Computed values

[DFT-LDA] ordered Sr0.6Ca0.4O (No. 12), (010) face, 7.0 Å film: ionization potential = 3.6 eV
[HSE06@PBE] monoclinic Ga2S3 (Cc), (010) surface, 13.1 Å film: ionization potential = 6.9 eV
[r2SCAN+rVV10] ordered InAs0.5P0.5 (No. 156), (11-20) face, 4.2 Å film (remark: doubtful: it includes the strain energy of another functional's geometry): surface energy γ = 0.6 J/m²
[DFT (PBEsol)] magnesium sulfide (No. 186), (10-10) face, 7.0 Å film: ionization potential = 6.6 eV
[DFT-LDA] PbFCl-type FISr, 2D slab, 1 layer: calculated bandgap = 4.3 eV
[PBE0@PBE] yttrium phosphate, film, in (100) orientation,, about 10 Å thick: calculated min. direct gap = 7.748 eV
[DFT (PBE)] Li12Cl9I2Br (C2/m): volume per atom = 19 Å³/atom
[DFT (r2SCAN)] CoNi2Si6 (cobalt nickel silicide) (No. 71), (001) face, 17.1 Å film (remark: doubtful: it includes the strain energy of another functional's geometry): surface energy γ = 1.5 J/m²
[DFT (PBEsol)] lonsdaleite-type tin, (0001) face, 7.6 Å film, hydrogen-capped: slab thickness between the outermost non-H nuclei = 4.612 angstrom, d_min (non-H atoms only) = 2.804 angstrom
[DFT (r2SCAN)] HfTaNbC3 (hafnium tantalum niobium carbide) (No. 107): formation energy per atom = -0.9 eV per atom
[SCAN] β-silicon nitride, (0001) face, 7.3 Å film (remark: doubtful: it includes the strain energy of another functional's geometry): surface energy γ = 3.0 J/m²; vs observed: Si3N4 (phase not stated): mean surface energy = 1.8 J/m² (clean powder)
[DFT (PBE)] germanium diselenide (No. 122), (110) face, 8.5 Å film: surface energy γ = 0.4 J/m²